Crystal	Symmetry	Theory	Remark	me* (HSE06, heaviest direction) [m_e]
O₇PbTi₃	P2₁/m, No. 11	HSE	or more	50
dolomite-type BaTi(BO3)2	R-3	HSE	or more	50
Bi₇O₂₄PrTi₆	P1, No. 1	HSE	or more, without spin-orbit coupling	50